Calculated properties

Crystal, Symmetry, Method, Remark, E_f [eV atom⁻¹]
monoclinic ZnCd₂Sn₃O₆, Cm, DFT-LDA, doubtful: it includes the strain energy of another functional's geometry, -1.4
hexagonal FeNi, P-6m2, PET-OMat-S (machine-learned potential), -, 0.0